According to r2SCAN meta-GGA, Sc2Rh5B4 (#69) has a volume of 13 Å³/atom.
At the r2SCAN meta-GGA level, Mg8Pd2In (#12) shows a volume of 21 Å³/atom.
At the r2SCAN+rVV10 level, rhenium(VI) chloride (ReCl6) (#148) shows a volume of 24 Å³/atom.
At the r2SCAN meta-GGA level, RuPtGa2 (#123) shows a volume of 14 Å³/atom.
At the r2SCAN+rVV10 level, SrHgPaBr6 (#163) shows a volume of 40 Å³/atom.
At the r2SCAN+rVV10 level, LiCdPSe4 (#82) shows a volume of 26 Å³/atom.
According to r2SCAN meta-GGA, La2MgPd4Ga3 (P-4m2) has a volume of 20 Å³/atom.
According to r2SCAN+rVV10, C20H18N4NiO6 (#2) has a volume of 9 Å³/atom.
At the r2SCAN meta-GGA level, Y6As3P2S (#12) shows a volume of 24 Å³/atom.
At the r2SCAN meta-GGA level, La2Mg5Zn12 (#166) shows a volume of 18 Å³/atom.
At the r2SCAN+rVV10 level, Zr3Se2 (#139) shows a volume of 22 Å³/atom.
At the r2SCAN+rVV10 level, Y6AuTe5 (C2/m) shows a volume of 29 Å³/atom.